Computed values

When a surface O atom (bonded to H and Hf, and to Sn of the adsorbate; level with the adsorbate-free surface's top heavy atom; one of 2 alike) beside intact adsorbed SnCl4 on non-crystalline HfO2 carrying 6.7 OH per nm² of surface (0.84 nm⁻² coverage) is calculated with r2SCAN on r2SCAN+rVV10 geometries (remark: one small patch, and a learned potential made the glass), the Bader charge of O (ground state) is -1.28 e and the Bader charge of O (with the core hole, counting its charge) is -0.87 e.